{"compound": "amorphous SiO2 with 4.1 OH per nm²", "system": "reaction O-H* + Ru(EtCp)2 → O-Ru(EtCp)* + EtCpH (Ru(EtCp)2 = bis(ethylcyclopentadienyl)ruthenium) at a full inhibitor layer of trimethoxy(phenyl)silane (bound by SiPh(OMe)3 + H* → SiC8H11O2* + CH4O; 2.1 per nm²), less one molecule per cell,, 1.45 nm² cell, gas at 10 Pa", "method": "transition-state theory on r2SCAN+rVV10", "remark": "not checked against measurements; one patch of a glass that a learned potential made; the reference layer relaxed to a lower form; the slab has a lower form; with estimated vibrations", "log10 of the pre-exponential factor for product desorption in s⁻¹ at 250 °C": 18.7}
{"compound": "hydroxylated monoclinic ZrO2(-111) with 4.5 bridging OH nm⁻²", "system": "reaction [C4H10O3P]H* + Ru(EtCp)2 → [C4H10O3P]Ru(EtCp)* + EtCpH (Ru(EtCp)2 = bis(ethylcyclopentadienyl)ruthenium) at a full inhibitor layer of butylphosphonic acid (bound by BuPO3H2 + OH* → PC4H10O3* + H2O; 4.5 per nm²), 1.33 nm² periodic slab, gas held at 10 Pa", "method": "transition-state theory on r2SCAN+rVV10", "remark": "not checked against measurements; the reference layer relaxed to a lower form; with estimated vibrations", "log10 of the pre-exponential factor for product desorption in s⁻¹ at 250 °C": 19.1}
{"compound": "germanium (100) surface, 2×1 dimer reconstruction, with one hydrogen atom on each dimer atom", "system": "reaction Ge-H* + Si2H6 → Ge-SiH2(SiH3)* + H2, 1.28 nm² periodic slab, gas held at 10 Pa", "method": "transition-state theory on r2SCAN+rVV10", "remark": "not checked against measurements; other bonds change too", "log10 of the pre-exponential factor for product desorption in s⁻¹ at 250 °C": 12.3, "log10 of the first-order rate constant for desorption of the gaseous product in s⁻¹ at 250 °C": 12.9}
{"compound": "bare ruthenium(0001)", "system": "reaction [C5H6O2]H* + Hf(OtBu)4 → [C5H6O2]Hf(OtBu)3* + tBuOH (Hf(OtBu)4 = tetrakis(tert-butoxo)hafnium) at a full inhibitor layer of acetylacetone (enol) (bound by Hacac → C5H7O2* + ½ H2; 2.5 per nm²), 1.57 nm² periodic slab, gas held at 10 Pa", "method": "transition-state theory on r2SCAN+rVV10", "remark": "not checked against measurements; with estimated vibrations", "log10 of the pre-exponential factor for product desorption in s⁻¹ at 250 °C": 18.1}